Computed values

Formula  Case  Functional  Remark  Result
ZnSe (space group F-43m) doped with 3.4×10²⁰ cm⁻³ Al occupying 1.56% of the Zn sublattice  regularly spaced neutral dopants, constrained to the pristine r2SCAN cell, no SO coupling  r2SCAN  not checked against measurements  εF − εc 0.870 eV
BAs (F-43m) with Sn on 3.12% of the B sites (1.1×10²¹ cm⁻³)  periodic array of neutral dopants, at the undoped r2SCAN lattice, no spin-orbit coupling  r2SCAN  not checked against measurements  εF − εc 0.278 eV
GaSb (space group F-43m) doped with 5.5×10²⁰ cm⁻³ Se occupying 3.12% of the Sb sublattice  periodically arranged neutral impurities, cell dimensions from r2SCAN+rVV10 for the undoped crystal, no spin-orbit interaction  r2SCAN  not checked against measurements; the Fermi level is uncertain; the sampled k-points may miss some valleys  εF − εc 0.483 eV
S-substituted GaSb (F-43m, Sb-site dopant fraction 6.25%, dopant concentration 1.1×10²¹ cm⁻³)  periodically arranged neutral impurities, cell dimensions from r2SCAN+rVV10 for the undoped crystal, no spin-orbit interaction  r2SCAN  not checked against measurements; the sampled k-points may miss some valleys  EF − E_CBM of the pure host at equal electron concentration with a homogeneous compensating background charge 0.645 eV
InN:Te (P6₃mc) with [Te] = 8.9×10²⁰ cm⁻³ (2.78% of N sites)  regularly spaced neutral dopants, constrained to the pristine r2SCAN cell, no SO coupling  HSE06 on r2SCAN geometries  not checked against measurements  electron Fermi energy (EF − Ec) from the unperturbed host band structure at the same carrier concentration 1.563 eV; N(EF) of the undoped host with rigid bands filled to the same electron concentration 1.5e+21 per eV per cm³
InGaZnO4 (R3m) with Zr on 4% of the Zn sites (4.9×10²⁰ cm⁻³)  crystal with Ga and Zn in separate layers, periodic array of neutral dopants, at the undoped r2SCAN lattice, no spin-orbit coupling  r2SCAN  not checked against measurements  EF − E_CBM of the pure host at equal electron concentration with a homogeneous compensating background charge 1.140 eV
ZnO (P63mc) with As on 1.39% of the Zn sites (5.9×10²⁰ cm⁻³)  periodic array of neutral dopants, at the undoped r2SCAN lattice, site symmetry m, no spin-orbit coupling  r2SCAN  not checked against measurements; another form is close in energy, and other methods may prefer it  electron Fermi energy (EF − Ec) from the unperturbed host band structure at the same carrier concentration 0.869 eV; N(EF) of the undoped host with rigid bands filled to the same electron concentration 1.4e+21 per eV per cm³
ZnTe (space group F-43m) doped with 5.6×10²⁰ cm⁻³ Al occupying 3.12% of the Zn sublattice  periodically arranged neutral impurities, cell dimensions from r2SCAN+rVV10 for the undoped crystal, no spin-orbit interaction  TASK on r2SCAN geometries  not checked against measurements; the sampled k-points may miss some valleys  EF − E_CBM of the pure host at equal electron concentration with a homogeneous compensating background charge 0.476 eV
In2O3:P (Ia-3, [P] = 9.5×10²⁰ cm⁻³, 3.12% of In sites)  ordered array of neutral impurities, 6 nearest-neighbor O, pure host's r2SCAN lattice, local symmetry 2, spin-orbit coupling neglected  HSE06 on r2SCAN geometries  not checked against measurements  electron Fermi energy (EF − Ec) from the unperturbed host band structure at the same carrier concentration 1.708 eV; N(EF) of the undoped host with rigid bands filled to the same electron concentration 2.3e+21 per eV per cm³
α-Ga2O3 (R-3c) with Ge on 6.25% of the Ga sites (2.6×10²¹ cm⁻³)  periodic array of neutral dopants, at the undoped r2SCAN lattice, no spin-orbit coupling  HSE06 on r2SCAN geometries  not checked against measurements  electron Fermi energy (EF − Ec) from the unperturbed host band structure at the same carrier concentration 1.841 eV; N(EF) of the undoped host with rigid bands filled to the same electron concentration 2.9e+21 per eV per cm³
AlP (F-43m) with Se on 1.56% of the P sites (3.8×10²⁰ cm⁻³)  periodic array of neutral dopants, at the undoped r2SCAN lattice, no spin-orbit coupling  HSE06 on r2SCAN geometries  not checked against measurements  εF − εc 0.234 eV
CdTe (space group F-43m) doped with 2.3×10²⁰ cm⁻³ In occupying 1.56% of the Cd sublattice  periodically arranged neutral impurities, cell dimensions from r2SCAN+rVV10 for the undoped crystal, no spin-orbit interaction  r2SCAN  not checked against measurements  EF − E_CBM of the pure host at equal electron concentration with a homogeneous compensating background charge 0.779 eV